Simulation summary

Q: What does PET-MAD-S 1.6 (machine-learned potential) give for Sc<sub>4</sub>SnSe<sub>2</sub>S (space group Imma)?
A: The polycrystalline transverse sound velocity is 2.869 km s⁻¹ and the Θ<sub>D</sub> (elastic) is 343.4 K.

Q: What does LDA give for ordered MoS<sub>0.5</sub>Te<sub>0.5</sub>Se (space group Pm) (remark: doubtful: it includes the strain energy of another functional's geometry)?
A: The mixing energy relative to Mo<sub>2</sub>STe<sub>3</sub> and Mo<sub>2</sub>SSe<sub>3</sub> in the Pm structure is -11.76 meV/atom.